First-principles data

compound  system  method  remark  adsorption energy of the reacted state relative to the gas-phase molecule (negative if exothermic) [eV]
CF/TiN(100) adsorption system with a bare substrate  coverage 0.86 per nm², reacted: split into C (on N and Ti) and F (on Ti), 1 C-F bond opened  vdW-DF2  the same calculation in r2SCAN+rVV10 missed its lab check; other products may be lower  -4.79